formula & case & theory & remark & ΔH(298 K) relative to separated reactants [kJ mol⁻¹] \\
\hline
exit-channel complex of the gas-phase Nb(CH$_{3}$)$_{3}$Cl$_{2}$ + SiH$_{3}$ → Nb(CH$_{3}$)$_{3}$Cl + SiH$_{3}$Cl abstraction & doublet & PW6B95-D3(BJ)//ωB97X-D3(BJ) & not checked against measurements & -65.5 \\
post-reaction complex for the gas-phase silyl transfer Pt(CH$_{2}$CHCH$_{2}$)$_{2}$ + Si$_{2}$H$_{6}$ → Pt(CH$_{2}$CHCH$_{2}$)(SiH$_{3}$) + SiH$_{3}$CH$_{2}$CHCH$_{2}$ & singlet & PBE0-D3(BJ)//ωB97X-D3(BJ) & not checked against measurements & -111.7 \\